Simulation summary

| Crystal | Case | Theory | Remark | Result |
|---|---|---|---|---|
| a-InGaO (In:Ga = 2:1) | O atom (neighbours Ga at 1.84 Å (which has 4 O), In at 2.14 Å (6 O), In at 2.15 Å (5 O)), pristine, quenched model 3, 1 eV broadening, energies calibrated against the measured ZnO peak | LAK with a full core hole on r²SCAN geometries | not checked against measurements; a learned potential made the glass | O K-edge absorption cross section at the 1st of 2 peaks 1.27 Mb; oxygen K-edge photoabsorption cross section at peak 2 of 2 0.89 Mb |
| InGaZnO₄ (amorphous, quench rate = 270 K/ps) | O atom (neighbours Ga at 1.88 Å (which has 4 O), Ga at 2.04 Å (5 O), In at 2.22 Å (6 O), In at 2.49 Å (5 O)), quenched configuration 5, free of defects, after an energy-lowering rearrangement, broadening width 1 eV, measured ZnO peak used as the energy calibration standard | r²SCAN with half a core hole | not checked against measurements; a learned potential made the glass | O K-edge absorption cross section at the 1st of 3 peaks 1.09 Mb; oxygen K-edge photoabsorption cross section at peak 2 of 3 0.94 Mb; O K-edge XAS peak height (absolute cross section, 3rd of 3 peaks) 0.79 Mb |